DFT results

Formula  Space group  System  Functional  Remark  Result  observed
KFeAgF$_{6}$ (100) surface  C2  d$_{slab}$ = 5.9 Å  HSE06  -  E$_{surf}$ 0.3 J/m^2  -
TaNi$_{2}$AlGe$_{2}$  I4mm  -  optB88-vdW  -  density of states within about 0.4 eV of the Fermi energy 0.405 states/eV per atom  -
B19 VPt (001) surface  Pmma  d$_{slab}$ = 19.0 Å  rev-vdW-DF2  -  E$_{vac}$ − E$_{F}$ 5.3 eV  -
Hf$_{4}$AuGaN$_{2}$  P$\bar{6}$m2  -  PBEsol  -  cell volume per atom 15 A^3/atom  -
SrVZnF$_{6}$  P312  neutral interstitial copper, 27-atom simulation cell  SOGGA  -  theoretical HOMO-LUMO gap 0.000 eV  -
V$_{3}$PO$_{7}$  R3m  -  r2SCAN  -  highest spin moment of any atom 1.632 μB  -
Mg$_{5}$Y (101) surface  P4/mmm  d$_{slab}$ = 6.7 Å  r²SCAN+D3(BJ)  doubtful  density of states within about 0.2 eV of the Fermi energy 0.835 states/eV per atom  -
LuAu3  -  (100) film, about 7 Å thick, with Cu for the outermost Au  PBEsol  -  E$_{vac}$ − E$_{F}$ 3.9 eV  -
IrCoGe4  P4/mmm  (101) surface, 10.0 Å film  r2SCAN  doubtful: the cells may differ in a second way, such as a distortion that only some of them made, so their differences needn't come from the stated change  E$_{surf}$ 0.9 J/m^2  -
RbCuO$_{2}$  C2/c  potassium atom occupying a rubidium lattice site, sublattice concentration 1/8  r²SCAN+D3(BJ)-ATM  -  substitution energy 0.0 eV  -
Cs₂HgSnTe₄(100)  #121  thickness t = 9.0 Å  PBEsol  -  electron affinity (EA) 3.9 eV  -
Ti$_{2}$Ge  P4/nmm  neutral interstitial hydrogen, 24-atom simulation cell, Ti-rich chemical potentials  LDA  doubtful: it includes the strain energy of another functional's geometry  energy of formation -1.0 eV  -
HfPt4Se10  P-3m1  neutral Se interstitial, 45-atom cell  HISS  -  density of states within about 0.4 eV of the Fermi energy 0.079 states/eV per atom  -
CsRb$_{2}$Au$_{3}$As$_{2}$  R$\bar{3}$m  -  r²SCAN+D3(BJ)  doubtful: it includes the strain energy of another functional's geometry  ΔE$_{f}$ -0.6 eV/atom  -
Cu$_{2}$MoBr$_{6}$  R$\bar{3}$  2D slab, 1-layer slab  PBEsol+SOC  -  density of states within about 0.2 eV of the Fermi energy 0.569 states/eV per atom; highest spin moment of any atom 1.832 μB; highest atom-resolved orbital moment m$_{L}$ in absolute value 0.076 μB  -
AuIn  P21/m  neutral In vacancy, 24-atom cell  HSE06  -  density of states within about 0.4 eV of the Fermi energy 0.291 states/eV per atom  -
VCrFe$_{2}$  F$\bar{4}$3m  -  MACE-MPA-0 (machine-learned potential)  -  cell volume per atom 12 A^3/atom  -
AgBiSF$_{2}$ (100) surface  Cmcm  d$_{slab}$ = 5.7 Å  PBEsol  -  E$_{surf}$ 0.4 J/m^2  -
InSbO$_{3}$  R$\bar{3}$  -  MS0  doubtful: it includes the strain energy of another functional's geometry  ΔE$_{f}$ -1.5 eV/atom  -
Au2BrI  P42cm  sheet, 1 layer  rVV10  -  hole eff. mass (directional harmonic avg.) 0.456 m_e  -
Ca$_{8}$Y (001) surface  I4/mmm  d$_{slab}$ = 8.2 Å  PBEsol  -  density of states within about 0.2 eV of the Fermi energy 1.528 states/eV per atom  -
FePt$_{2}$Ni$_{2}$ (11$\bar{2}$0) surface  R3m  d$_{slab}$ = 9.3 Å  optB88-vdW  -  density of states within about 0.2 eV of the Fermi energy 1.333 states/eV per atom; degree of spin polarisation around E$_{F}$ -64.28 %; highest spin moment of any atom 3.117 μB  -
Pt$_{5}$Cu$_{3}$  P1  -  r²SCAN+rVV10  -  density of states within about 0.4 eV of the Fermi energy 0.807 states/eV per atom  -
RbLi2F3  I4/mmm  (100) surface, 3.8 Å film  r2SCAN  -  electron affinity (EA) 0.6 eV  -
Na$_{2}$LiCoH$_{6}$  P$\bar{3}$m1  neutral cobalt-on-lithium antisite, 60-atom simulation cell  DD-r²SCANH  -  theoretical largest eigenvalue gap in the neighborhood of the Fermi level 3.992 eV; theoretical HOMO-LUMO gap 3.992 eV; total spin magnetic moment of the cell 2 μB; highest spin moment of any atom 1.875 μB  -
TeS2  C2  -  PET-OMAD-S+D3(BJ) (machine-learned potential)  doubtful: this method may have relaxed the cell to another structure than the given one  cell volume per atom 22 A^3/atom  -
CaAuCuGe2  I-4m2  (100) surface, 8.5 Å film  LDA  -  theoretical band-gap energy 0.0 eV  -
AlB2-type titanium diboride (10$\bar{1}$1) surface  -  d$_{slab}$ = 10.1 Å  HSE12s  -  theoretical band-gap energy 0.0 eV  bulk TiB2 (P6/mmm): band gap = 0 eV (a metal, no gap)
Sc2FeC2  C2/m  (001) surface, 10.8 Å film  PBEsol  -  E$_{vac}$ − E$_{F}$ 3.1 eV  -
FrCuAs (010) surface  C2/m  d$_{slab}$ = 4.1 Å  r2SCAN  -  density of states within about 0.2 eV of the Fermi energy 1.167 states/eV per atom  -
La5P4S  I4/mmm  -  r2SCAN  -  ΔE$_{f}$ -2.0 eV/atom  -
PtSbSe  P213  -  rev-vdW-DF2  -  density of states within about 0.4 eV of the Fermi energy 0.432 states/eV per atom  -